CoAuF5 (C2/c, monoclinic) was studied in r2SCAN+U (remark: elastically unstable), where its 44 component of the elastic stiffness tensor in Voigt notation equals 0.3 GPa, its 55 component of the elastic stiffness tensor in Voigt notation equals 12.7 GPa, its 66 component of the elastic stiffness tensor in Voigt notation equals 10.5 GPa, its 15 component of the elastic stiffness tensor in Voigt notation equals -10.4 GPa, its 25 component of the elastic stiffness tensor in Voigt notation equals 12.0 GPa and its 35 component of the elastic stiffness tensor in Voigt notation equals -14.8 GPa. Within r²SCAN, Ca2YScS4 (P2/m) is found to have a 46 component of the elastic stiffness tensor in Voigt notation of 20.8 GPa. Within r²SCAN, TiPd2Au2 (C2/m, monoclinic) is found to have a 44 component of the elastic stiffness tensor in Voigt notation of 89.5 GPa, a 55 component of the elastic stiffness tensor in Voigt notation of 54.4 GPa, a 66 component of the elastic stiffness tensor in Voigt notation of 82.0 GPa, a 15 component of the elastic stiffness tensor in Voigt notation of 12.6 GPa, a 25 component of the elastic stiffness tensor in Voigt notation of 0.8 GPa and a 35 component of the elastic stiffness tensor in Voigt notation of -15.6 GPa. Within r²SCAN, TaMoPt2 (Pmm2, orthorhombic) is found to have a 44 component of the elastic stiffness tensor in Voigt notation of 138 GPa, a 55 component of the elastic stiffness tensor in Voigt notation of 120 GPa and a 66 component of the elastic stiffness tensor in Voigt notation of 129 GPa. Within r²SCAN, Ta4Ga2N (Pbam, orthorhombic) is found to have a 44 component of the elastic stiffness tensor in Voigt notation of 112 GPa, a 55 component of the elastic stiffness tensor in Voigt notation of 134 GPa and a 66 component of the elastic stiffness tensor in Voigt notation of 151 GPa. Sr3PtCu (P21/m) was studied in r²SCAN, where its 11 component of the elastic stiffness tensor in Voigt notation equals 55.6 GPa, its 12 component of the elastic stiffness tensor in Voigt notation equals 15.1 GPa, its 13 component of the elastic stiffness tensor in Voigt notation equals 11.8 GPa, its 22 component of the elastic stiffness tensor in Voigt notation equals 52.0 GPa, its 23 component of the elastic stiffness tensor in Voigt notation equals 19.7 GPa and its 33 component of the elastic stiffness tensor in Voigt notation equals 38.8 GPa. Within r²SCAN, Sc6Ru5As (Immm, orthorhombic) is found to have a 11 component of the elastic stiffness tensor in Voigt notation of 218 GPa, a 12 component of the elastic stiffness tensor in Voigt notation of 92.3 GPa, a 13 component of the elastic stiffness tensor in Voigt notation of 114 GPa, a 22 component of the elastic stiffness tensor in Voigt notation of 222 GPa, a 23 component of the elastic stiffness tensor in Voigt notation of 101 GPa and a 33 component of the elastic stiffness tensor in Voigt notation of 217 GPa. Within r2SCAN+rVV10, C4H14F2N2O10P2U2 (P-1) is found to have a 24 component of the elastic stiffness tensor in Voigt notation of 18.6 GPa, a 25 component of the elastic stiffness tensor in Voigt notation of 3.8 GPa, a 26 component of the elastic stiffness tensor in Voigt notation of -3.2 GPa, a 34 component of the elastic stiffness tensor in Voigt notation of 11.2 GPa, a 35 component of the elastic stiffness tensor in Voigt notation of 8.7 GPa and a 36 component of the elastic stiffness tensor in Voigt notation of -0.6 GPa. Within r²SCAN, Sc4PSe2S (P2/m, monoclinic) is found to have a 11 component of the elastic stiffness tensor in Voigt notation of 167 GPa, a 12 component of the elastic stiffness tensor in Voigt notation of 51.1 GPa, a 13 component of the elastic stiffness tensor in Voigt notation of 61.5 GPa, a 22 component of the elastic stiffness tensor in Voigt notation of 170 GPa, a 23 component of the elastic stiffness tensor in Voigt notation of 62.4 GPa and a 33 component of the elastic stiffness tensor in Voigt notation of 159 GPa. Ni3Rh2Ir2 (C2/m, monoclinic) was studied in r²SCAN, where its 46 component of the elastic stiffness tensor in Voigt notation equals -4.4 GPa. Within r²SCAN, LaAs3 (C2/m) is found to have a 44 component of the elastic stiffness tensor in Voigt notation of 32.2 GPa, a 55 component of the elastic stiffness tensor in Voigt notation of 36.7 GPa, a 66 component of the elastic stiffness tensor in Voigt notation of 43.3 GPa, a 15 component of the elastic stiffness tensor in Voigt notation of -11.3 GPa, a 25 component of the elastic stiffness tensor in Voigt notation of 5.5 GPa and a 35 component of the elastic stiffness tensor in Voigt notation of -9.2 GPa. Within r²SCAN, AgBiO2 (C2/m) is found to have a 11 component of the elastic stiffness tensor in Voigt notation of 119 GPa, a 12 component of the elastic stiffness tensor in Voigt notation of 25.8 GPa, a 13 component of the elastic stiffness tensor in Voigt notation of 26.7 GPa, a 22 component of the elastic stiffness tensor in Voigt notation of 101 GPa, a 23 component of the elastic stiffness tensor in Voigt notation of 28.8 GPa and a 33 component of the elastic stiffness tensor in Voigt notation of 59.3 GPa. BaAg2Ga2 (P4/nmm) was studied in r²SCAN, where its 11 component of the elastic stiffness tensor in Voigt notation equals 90.3 GPa, its 12 component of the elastic stiffness tensor in Voigt notation equals 24.2 GPa, its 13 component of the elastic stiffness tensor in Voigt notation equals 50.0 GPa, its 33 component of the elastic stiffness tensor in Voigt notation equals 62.4 GPa, its 44 component of the elastic stiffness tensor in Voigt notation equals 17.6 GPa and its 66 component of the elastic stiffness tensor in Voigt notation equals 3.5 GPa. Within r²SCAN, NiAl (P2_13, cubic) is found to have a 11 component of the elastic stiffness tensor in Voigt notation of 312 GPa, a 12 component of the elastic stiffness tensor in Voigt notation of 99.3 GPa and a 44 component of the elastic stiffness tensor in Voigt notation of 82.3 GPa. Ca2SnTe3 (Immm) was studied in r2SCAN+rVV10, where its 11 component of the elastic stiffness tensor in Voigt notation equals 74.6 GPa, its 12 component of the elastic stiffness tensor in Voigt notation equals 11.3 GPa, its 13 component of the elastic stiffness tensor in Voigt notation equals 40.8 GPa, its 22 component of the elastic stiffness tensor in Voigt notation equals 110 GPa, its 23 component of the elastic stiffness tensor in Voigt notation equals 11.5 GPa and its 33 component of the elastic stiffness tensor in Voigt notation equals 77.3 GPa. YAu3Ga2 (C2/m, monoclinic) was studied in r²SCAN, where its 11 component of the elastic stiffness tensor in Voigt notation equals 144 GPa, its 12 component of the elastic stiffness tensor in Voigt notation equals 92.5 GPa, its 13 component of the elastic stiffness tensor in Voigt notation equals 77.7 GPa, its 22 component of the elastic stiffness tensor in Voigt notation equals 154 GPa, its 23 component of the elastic stiffness tensor in Voigt notation equals 74.4 GPa and its 33 component of the elastic stiffness tensor in Voigt notation equals 182 GPa. Within r²SCAN, MnCrNbTe4 (Cm, monoclinic) is found to have a 44 component of the elastic stiffness tensor in Voigt notation of 33.8 GPa, a 55 component of the elastic stiffness tensor in Voigt notation of 24.5 GPa, a 66 component of the elastic stiffness tensor in Voigt notation of 22.2 GPa, a 15 component of the elastic stiffness tensor in Voigt notation of -8.0 GPa, a 25 component of the elastic stiffness tensor in Voigt notation of 6.8 GPa and a 35 component of the elastic stiffness tensor in Voigt notation of 5.9 GPa. Within r²SCAN, Ti2Ta3W (P-1, triclinic) is found to have a 44 component of the elastic stiffness tensor in Voigt notation of 71.2 GPa, a 55 component of the elastic stiffness tensor in Voigt notation of 71.7 GPa, a 66 component of the elastic stiffness tensor in Voigt notation of 73.7 GPa, a 14 component of the elastic stiffness tensor in Voigt notation of -1.3 GPa, a 15 component of the elastic stiffness tensor in Voigt notation of 4.5 GPa and a 16 component of the elastic stiffness tensor in Voigt notation of 7.1 GPa. Ag2CuSbS4 (I-42m, tetragonal) was studied in r²SCAN, where its 11 component of the elastic stiffness tensor in Voigt notation equals 71.9 GPa, its 12 component of the elastic stiffness tensor in Voigt notation equals 52.6 GPa, its 13 component of the elastic stiffness tensor in Voigt notation equals 55.4 GPa, its 33 component of the elastic stiffness tensor in Voigt notation equals 86.7 GPa, its 44 component of the elastic stiffness tensor in Voigt notation equals 22.3 GPa and its 66 component of the elastic stiffness tensor in Voigt notation equals 28.9 GPa. Within r²SCAN, Fe5Ni (P4/mmm, tetragonal) (remark: elastically unstable) is found to have a 11 component of the elastic stiffness tensor in Voigt notation of 316 GPa, a 12 component of the elastic stiffness tensor in Voigt notation of 61.6 GPa, a 13 component of the elastic stiffness tensor in Voigt notation of 136 GPa, a 33 component of the elastic stiffness tensor in Voigt notation of 271 GPa, a 44 component of the elastic stiffness tensor in Voigt notation of 65.5 GPa and a 66 component of the elastic stiffness tensor in Voigt notation of -16.4 GPa. Mg3Ni7As4 (C2/m) was studied in r²SCAN, where its 11 component of the elastic stiffness tensor in Voigt notation equals 177 GPa, its 12 component of the elastic stiffness tensor in Voigt notation equals 94.6 GPa, its 13 component of the elastic stiffness tensor in Voigt notation equals 111 GPa, its 22 component of the elastic stiffness tensor in Voigt notation equals 201 GPa, its 23 component of the elastic stiffness tensor in Voigt notation equals 101 GPa and its 33 component of the elastic stiffness tensor in Voigt notation equals 193 GPa. Ba2PtZn2 (C2/m) was studied in r²SCAN, where its 11 component of the elastic stiffness tensor in Voigt notation equals 47.1 GPa, its 12 component of the elastic stiffness tensor in Voigt notation equals 24.1 GPa, its 13 component of the elastic stiffness tensor in Voigt notation equals 20.4 GPa, its 22 component of the elastic stiffness tensor in Voigt notation equals 52.2 GPa, its 23 component of the elastic stiffness tensor in Voigt notation equals 27.6 GPa and its 33 component of the elastic stiffness tensor in Voigt notation equals 45.4 GPa. C13H13ClN4O (P-1, triclinic) was studied in r2SCAN+rVV10, where its 11 component of the elastic stiffness tensor in Voigt notation equals 27.6 GPa, its 12 component of the elastic stiffness tensor in Voigt notation equals 8.5 GPa, its 13 component of the elastic stiffness tensor in Voigt notation equals 7.0 GPa, its 22 component of the elastic stiffness tensor in Voigt notation equals 28.4 GPa, its 23 component of the elastic stiffness tensor in Voigt notation equals 10.4 GPa and its 33 component of the elastic stiffness tensor in Voigt notation equals 15.5 GPa. Within r²SCAN, V8Ga3 (C2/m, monoclinic) is found to have a 11 component of the elastic stiffness tensor in Voigt notation of 232 GPa, a 12 component of the elastic stiffness tensor in Voigt notation of 119 GPa, a 13 component of the elastic stiffness tensor in Voigt notation of 86.9 GPa, a 22 component of the elastic stiffness tensor in Voigt notation of 203 GPa, a 23 component of the elastic stiffness tensor in Voigt notation of 103 GPa and a 33 component of the elastic stiffness tensor in Voigt notation of 229 GPa. HoTe2O5Cl (P-1) was studied in r2SCAN+rVV10, where its 24 component of the elastic stiffness tensor in Voigt notation equals 1.1 GPa, its 25 component of the elastic stiffness tensor in Voigt notation equals 0.6 GPa, its 26 component of the elastic stiffness tensor in Voigt notation equals 19.3 GPa, its 34 component of the elastic stiffness tensor in Voigt notation equals 1.6 GPa, its 35 component of the elastic stiffness tensor in Voigt notation equals 3.1 GPa and its 36 component of the elastic stiffness tensor in Voigt notation equals 1.6 GPa. Ag2CdSiTe3S (Cm, monoclinic) was studied in r2SCAN+rVV10, where its 46 component of the elastic stiffness tensor in Voigt notation equals -0.6 GPa. Within r²SCAN, Sr2CaBN3 (P4/mmm, tetragonal) is found to have a 11 component of the elastic stiffness tensor in Voigt notation of 152 GPa, a 12 component of the elastic stiffness tensor in Voigt notation of 37.4 GPa, a 13 component of the elastic stiffness tensor in Voigt notation of 50.9 GPa, a 33 component of the elastic stiffness tensor in Voigt notation of 106 GPa, a 44 component of the elastic stiffness tensor in Voigt notation of 11.6 GPa and a 66 component of the elastic stiffness tensor in Voigt notation of 54.7 GPa. C4H14CoN2O6P2 (C2/c, monoclinic) was studied in r2SCAN+rVV10, where its 11 component of the elastic stiffness tensor in Voigt notation equals 29.0 GPa, its 12 component of the elastic stiffness tensor in Voigt notation equals 18.5 GPa, its 13 component of the elastic stiffness tensor in Voigt notation equals 16.2 GPa, its 22 component of the elastic stiffness tensor in Voigt notation equals 27.0 GPa, its 23 component of the elastic stiffness tensor in Voigt notation equals 22.8 GPa and its 33 component of the elastic stiffness tensor in Voigt notation equals 53.8 GPa. SrSnO2 (Pmmn) was studied in r2SCAN+rVV10 (remark: elastically unstable), where its 44 component of the elastic stiffness tensor in Voigt notation equals 15.0 GPa, its 55 component of the elastic stiffness tensor in Voigt notation equals -1.3 GPa and its 66 component of the elastic stiffness tensor in Voigt notation equals 9.5 GPa. Within r²SCAN, Y6Al3O (Cmc21) is found to have a 11 component of the elastic stiffness tensor in Voigt notation of 108 GPa, a 12 component of the elastic stiffness tensor in Voigt notation of 32.6 GPa, a 13 component of the elastic stiffness tensor in Voigt notation of 45.5 GPa, a 22 component of the elastic stiffness tensor in Voigt notation of 118 GPa, a 23 component of the elastic stiffness tensor in Voigt notation of 35.0 GPa and a 33 component of the elastic stiffness tensor in Voigt notation of 79.4 GPa. Sr3Ga2S6 (C2/c, monoclinic) was studied in r²SCAN, where its 11 component of the elastic stiffness tensor in Voigt notation equals 93.2 GPa, its 12 component of the elastic stiffness tensor in Voigt notation equals 15.2 GPa, its 13 component of the elastic stiffness tensor in Voigt notation equals 25.3 GPa, its 22 component of the elastic stiffness tensor in Voigt notation equals 70.0 GPa, its 23 component of the elastic stiffness tensor in Voigt notation equals 27.9 GPa and its 33 component of the elastic stiffness tensor in Voigt notation equals 59.5 GPa. Mg7Zn3 (C2/m) was studied in r²SCAN, where its 44 component of the elastic stiffness tensor in Voigt notation equals 22.9 GPa, its 55 component of the elastic stiffness tensor in Voigt notation equals 9.1 GPa, its 66 component of the elastic stiffness tensor in Voigt notation equals 28.7 GPa, its 15 component of the elastic stiffness tensor in Voigt notation equals 6.4 GPa, its 25 component of the elastic stiffness tensor in Voigt notation equals -1.4 GPa and its 35 component of the elastic stiffness tensor in Voigt notation equals -6.2 GPa.